Simulation summary

tetragonal AlBSb<sub>2</sub> in No. 122 was studied in DFT-LDA (remark: doubtful: it includes the strain energy of another functional's geometry), where its mixing enthalpy with respect to P42/mnm AlSb and P42/mnm BSb equals 170.4 meV per atom.